compound  symmetry  method  energy of hydrogen adsorption with the regularized-restored SCAN (r²SCAN) functional [eV]  energy of nitrogen adsorption with the regularized-restored SCAN (r²SCAN) functional [eV]  r2SCAN adsorption energy of H relative to that of N [eV]
(001) Cu2MnSnTe4 surface  I-42m, No. 121  r²SCAN  0.40  1.97  -1.57